The reaction [C6H4N3]* + HfCl4 → Cl* + [C6H4N3]HfCl3 at a full inhibitor layer of benzotriazole (bound by benzotriazole + OH* → C6H4N3* + H2O; 2.1 per nm²) on amorphous SiO2 with 4.1 OH per 100 Å² of surface (1.45 nm² of surface per supercell) was studied in ωB97M-V//r2SCAN+rVV10 (remark: not checked against measurements; an unconfirmed saddle; one patch of a glass that a learned potential made; the slab has a lower form), where its ΔE_TS (vs. separated reactants) equals 0.21 eV and its activation barrier from the adsorbed state equals 1.43 eV.
The reaction MoF6 → MoF5* + F* at a full inhibitor layer of trimethoxy(propyl)silane (bound by Si(nPr)(OMe)3 → SiC5H13O2* + CH2O* + ½ H2; 2.0 per nm²) on clean W(110) (1.48 nm² of surface per supercell) was studied in rev-vdW-DF2//r2SCAN+rVV10 (remark: not checked against measurements; from a constrained structure, not a true saddle; the inhibitors move aside, over an unknown barrier), where its ΔE_TS (vs. separated reactants) equals -2.00 eV and its ΔE_TS = E_TS(with inhibitor) − E_TS(without inhibitor), best site on each surface equals 0.61 eV.
Within HSE06-D3(BJ)//r2SCAN+rVV10, the reaction Si3H8 → SiH(SiH3)2* + H* on amorphous Al2O3 with 7.2 OH per 100 Å² of surface (1.11 nm² of surface per supercell) (remark: r2SCAN+rVV10 missed its lab check on barriers; a higher saddle may lie on the way; one patch of a glass that a learned potential made; the slab has a lower form) is found to have a ΔE_TS (vs. separated reactants) of 0.53 eV.
Within HSE06-D3(BJ)//r2SCAN+rVV10, the reaction [C4H7O2]* + Hf(NMe2)4 → NMe2* + [C4H7O2]Hf(NMe2)3 (Hf(NMe2)4 = tetrakis(dimethylamido)hafnium) at a full inhibitor layer of butanoic acid (bound by nPrCOOH + NH2* → C4H7O2* + NH3; 4.3 per nm²) on NH2/NH-terminated amorphous Si3N4 (4.3 NH2/nm², 4.3 NH/nm²) (1.16 nm² of surface per supercell) (remark: not checked against measurements; from a constrained structure, not a true saddle; its edge-sharing tetrahedra may be unusually reactive; one patch of a glass that a learned potential made; the slab has a lower form) is found to have a ΔE_TS (vs. separated reactants) of 4.32 eV and an activation barrier from the adsorbed state of 5.09 eV.
Within r2SCAN+rVV10, the reaction O-[C4H12NSi]* + Hf(MeCp)2Me(OMe) → O-Hf(MeCp)2(OMe)* + [C4H12NSi]Me (Hf(MeCp)2Me(OMe) = methoxo(methyl)bis(methylcyclopentadienyl)hafnium) at a full inhibitor layer of bis(dimethylamino)dimethylsilane (bound by SiMe2(NMe2)2 + H* → SiC4H12N* + C2H7N; 1.7 per nm²), less one molecule per cell, on amorphous HfO2 with 6.7 OH per nm² (1.19 nm² cell) (remark: not checked against measurements; an unconfirmed saddle; one patch of a glass that a learned potential made; other bonds change too) is found to have a ΔE_TS (vs. separated reactants) of 1.58 eV and an activation barrier from the adsorbed state of 2.97 eV.
Within optB88-vdW//r2SCAN+rVV10, the reaction HfCp2Me2 → C12H15Hf* + H* (by C-H scission; HfCp2Me2 = bis(cyclopentadienyl)dimethylhafnium) at a full inhibitor layer of pyridine (bound by pyridine → pyridine*; 2.5 per nm²), less one molecule per cell, on clean Ru(0001) (1.57 nm² of surface per supercell) (remark: not checked against measurements) is found to have a ΔE_TS (vs. separated reactants) of -0.88 eV, an activation barrier from the adsorbed state of 0.41 eV, a ΔE_TS = E_TS(with inhibitor) − E_TS(without inhibitor), best site on each surface of 0.09 eV and an E(adsorbed products) − E(separated reactants) of -1.76 eV.